Formula & Case & Method & Remark & Result \\
\hline
GaF3(01-12) with one added GaF3 unit & reaction Ga(CH3)3* → Ga(CH3)3(g) at the added Ga atom (originally bonded to 6 F), 2.01 nm² cell & r2SCAN+rVV10 & not checked against measurements; a state may be metastable & energy to desorb the etch product 2.11 eV \\
Al(CH$_{3}$)$_{3}$ + CH$_{3}$CH(CH$_{3}$)OH → Al(CH$_{3}$CH(CH$_{3}$)O)(CH$_{3}$)$_{2}$ + CH$_{4}$ (protonolysis, gas phase) & - & transition-state theory with Eckart tunneling on ωB97M-V//ωB97X-D3(BJ) & this method missed its lab check on rates; overstated, as the saddle lies below the reactants & high-pressure-limit log₁₀(reaction efficiency per collision) at 100 °C -3.0; high-pressure-limit log₁₀(reaction efficiency per collision) at 200 °C -3.6; high-pressure-limit log₁₀(reaction efficiency per collision) at 300 °C -4.0; high-pressure-limit log₁₀(reaction efficiency per collision) at 400 °C -4.2 \\
β-Si$_{3}$N$_{4}$(0001) surface terminated with 6.0 OH nm⁻² and 6.0 NH nm⁻² & bis(ethylcyclopentadienyl)ruthenium adsorbed on a full inhibitor layer of (dimethylamino)trimethylsilane (bound by SiMe3(NMe2) + H* → SiC3H9* + C2H7N; 2.0 per nm²), less one molecule per cell,, 1.50 nm² supercell & rev-vdW-DF2//r2SCAN+rVV10 & not checked against measurements; the slab has a lower form & E$_{ads}$ of the molecule (negative = bound) -0.99 eV \\
a-InZnO (In:Zn = 1:1) & In atom (neighbours O at 2.04, 2.07, 2.30 and 2.43 Å; nearest metal Zn at 2.80 Å; 1.98 Å from the defect) with the most spin in its sphere at an O vacancy (charge +1; the missing O was bonded to 1 In and 2 Zn; nearest metals Zn at 1.8 Å, In at 2.0 Å, Zn at 2.3 Å, Zn at 3.4 Å and Zn at 3.5 Å) & HSE06 on r2SCAN geometries & not checked against measurements; a learned potential made the glass; this method's Ga and In couplings were 30 to 70% too small in two measured radicals; the isotropic part lacks core polarization; this form is never the stable one in HSE06 & isotropic hyperfine parameter a for In-115 3464 MHz; A$_{min}$(¹¹⁵In) (hyperfine principal value of smallest magnitude) 3362 MHz; middle eigenvalue of the In-115 hyperfine matrix (ordered by magnitude) 3368 MHz; principal value of A(¹¹⁵In) with the largest magnitude 3662 MHz \\